First-principles data

* LaYS$_2$ (#166), (11$\bar{2}$0) face, 3.9 Å film: r²SCAN E$_{surf}$ 1.12 J m-2
* TiIr$_2$RhAl$_4$ (#166): BEEF-vdW (remark: not the ground state) theoretical energy gap 0.00 eV
* Ag$_2$ZrCl$_6$ (#148), (0001) face, 11.7 Å film: r²SCAN electron affinity 4.36 eV
* VSnS$_2$Se$_2$ (#164), Ga$_{V}$ defect, 1 in 4: HSE (remark: doubtful: it includes the strain energy of another functional's geometry) energy of substitution 1.96 eV
* Ba$_2$SiSe$_4$ (#11), Sn$_{Si}$ defect, 1 in 4: TM (remark: doubtful: it includes the strain energy of another functional's geometry) energy of substitution 0.79 eV
* TiRuO$_4$ (#14), (001) face, 9.7 Å film: GGA-PBEsol vacuum work function 5.60 eV
* triclinic bismuth tantalate, Ru$_{Ta}$ defect (site 1 of 2), 1 in 4: rSCAN (remark: doubtful: differences from other cells or methods may come from unequal k-meshes, smearings or other settings) maximum local spin moment 1.935 μ_B
* FeAlF$_6$ (#148), V$_{Al}^{×}$ defect, 32-atom cell: r2SCAN+rVV10 total magnetic moment per cell 17 μ_B, maximum local spin moment 4.218 μ_B
* Fe$_4$Pd$_5$ (#139): r²SCAN magnetization M 1.60 μ_B/atom
* In$_3$GaAs$_4$ (#156), (11$\bar{2}$0) face, 4.2 Å film: rev-vdW-DF2 (remark: doubtful: it includes the strain energy of another functional's geometry) E$_{surf}$ 0.47 J m-2
* Ba4GeBr4 (C2/m), neutral Ba vacancy (next to 5 Br and 1 Ge), 27-atom cell, from the pure elements: PET-OMat-S (machine-learned potential) formation enthalpy 2.23 eV
* Mg3La4Sc (P4/mmm), (110) surface, 8.2 Å film: GGA-PBEsol (remark: doubtful: the cells may differ in a second way, such as a distortion that only some of them made, so their differences needn't come from the stated change) vacuum work function 3.24 eV